DFT results

Within r2SCAN+rVV10, the etch step (*O)2SiF2 + CF2(g) → (*O)SiF2-CF2-*O (CF2 inserting into the Si-O back bond; once the site has reacted with 1 HF) on SiO<sub>2</sub> (amorphous, OH surface density 4.1/nm²) (initial bonds (Å) of one Si at the site: F 1.57, F 1.58, O 1.59, O 1.61, bond broken: 1.61 Å, cell area: 1.45 nm²) (remark: one patch of a glass that a learned potential made; one site of one small amorphous model; the surface is metastable, as it has a lower form) is found to have a product Si-C bond length (new bond) of 1.91 Å and a product O-C bond length (new bond) of 1.36 Å. Within r2SCAN+rVV10, the reaction SiH2Cl2(g) → SiHCl2* + H* (dissociative adsorption; SiHCl2 goes to the C atom and H to the Si atom) at two bonded surface atoms (bare Si and bare C) on 4H-SiC(11-20) with all other sites capped by H (slab model with a 1.07 nm² lateral cell) is found to have a bond distance of the new Si-C bond in the product state of 1.91 Å and a bond distance of the new H-Si bond in the product state of 1.47 Å. Within r2SCAN+rVV10, the etch step (*Si)(*SiH)2SiH + CF2(g) → (*SiH)2SiH-CF2-*Si (CF2 inserting into the Si-Si back bond) on (110)-oriented silicon in which every top surface atom carries one H atom (simulation box with 1.25 nm² in-plane area) is found to have a length of the new Si-C bond in the product (shorter of two) of 1.90 Å and a length of the new Si-C bond in the product (longer of two) of 1.99 Å.